Computed values

Formula	Symmetry	Functional	Result	observed
Rh2BiTe3	Pc	DFT (r2SCAN)	density 9.49 g/cm³; energy above competing phases 23 meV/atom; cohesive energy 3.75 eV/atom; states at Fermi level 0.62 per eV per atom	-
arsenic(III) iodide (AsI3)	R-3	r2SCAN+rVV10	density 5.01 g/cm³; energy above competing phases -77 meV/atom; cohesive energy 2.05 eV/atom	density = 4.73 g/cm³ (hexagonal, 298 K), cohesive energy = 1.76 eV per atom (heats of formation)